First-principles data

## Zr-doped In2O3 (Ia-3, 6.25% of In sites substituted, 1.9×10²¹ cm⁻³), periodic array of neutral dopants, site beside 6 O, at the undoped r2SCAN lattice, site symmetry 2
DFT (r2SCAN) results
remark: not checked against measurements; another form is close in energy, and other methods may prefer it
linear lattice strain per dopant density: 1.52 Å³
calculated change in the band gap from the dopants' lattice strain alone: -0.049 eV